Compound  Space group  Method  Result
Mg₃BaGeN₄  Cm  r²SCAN  average self-force constant of Ba 104 N/m; average self-force constant of Mg 181 N/m; average self-force constant of Ge 344 N/m; average self-force constant of N 206 N/m
CeRbS₂  R3̄m  r2SCAN+rVV10  shortest Ce–S bond length 2.88 Å; shortest Rb–S bond length 3.35 Å